First-principles data

Task: estimate the DFT (r2SCAN) result for tetragonal KLiTe (No. 129).
Answer: compression modulus 21 GPa

Task: estimate the DFT (r2SCAN) result for tetragonal O<sub>4</sub>SrTe (No. 88).
Answer: compression modulus 74 GPa

Q: What does DFT (r2SCAN) give for monoclinic BRbSe<sub>3</sub> (No. 14)?
A: The compression modulus is 16 GPa.

Task: estimate the DFT (r2SCAN) result for BiMg2FeO6 (R3).
Answer: compression modulus 152 GPa

Q: What does r²SCAN+rVV10 give for cubic In<sub>2</sub>O<sub>4</sub>Sr (No. 227)?
A: The compression modulus is 132 GPa.

Task: estimate the DFT (r2SCAN) result for monoclinic MoTi<sub>3</sub>V (No. 11).
Answer: compression modulus 128 GPa

Task: estimate the r²SCAN+U+rVV10 result for monoclinic Cu<sub>2</sub>MoO<sub>5</sub> (No. 12).
Answer: compression modulus 67 GPa

Task: estimate the r²SCAN+rVV10 result for rhombohedral Al<sub>2</sub>Te<sub>6</sub>Zn<sub>3</sub> (No. 146).
Answer: compression modulus 39 GPa

Q: What does DFT (r2SCAN) give for orthorhombic AlZn<sub>2</sub>Zr<sub>2</sub> (No. 65)?
A: The compression modulus is 114 GPa.

Task: estimate the r²SCAN+rVV10 result for Cd(NH2)I (Pmma).
Answer: compression modulus 23 GPa

Q: What does DFT (r2SCAN) give for Mn5B6 (Cmmm)?
A: The compression modulus is 242 GPa.

Q: What does DFT (r2SCAN) give for tetragonal Te<sub>2</sub>Zr<sub>3</sub> (No. 139)?
A: The compression modulus is 41 GPa.